compound & case & functional & saddle-point distance R(In···O) of the bond formed in the reaction [Å] & H-O distance at the transition state (a bond that the reaction forms, shorter of two) [Å] & H-O distance at the transition state (a bond that the reaction forms, longer of two) [Å] & transition-state O-H bond length, shorter of the two bonds broken [Å] & transition-state O-H bond length, longer of the two bonds broken [Å] & transition-state In-O bond length, shorter of the two bonds broken [Å] \\
\hline
low-cristobalite SiO$_{2}$(101) carrying 4.9 single (Q³) SiOH groups per 100 Å² & reaction O-In(acac)2* + H2O → O-In(OH)(acac)* + Hacac (co-reactant's ligand exchange; following O-H* + In(acac)3 → O-In(acac)2* + Hacac; the grafted In is bonded to one O and one OH of the surface), simulation cell of area 1.63 nm² & r2SCAN+rVV10 & 2.16 & 1.08 & 1.12 & 1.32 & 1.39 & 2.20 \\